Calculated properties

Fe5NiO8 in R-3m, -0.75% equibiaxial strain in (10-10) | GGA-PBE (remark: not the ground state; doubtful) | average volume per atom: 9.8 Å^3/atom
bismuth-V | PET-OMat-S (machine-learned potential) | ΔE relative to Cmce: 105.5 meV atom⁻¹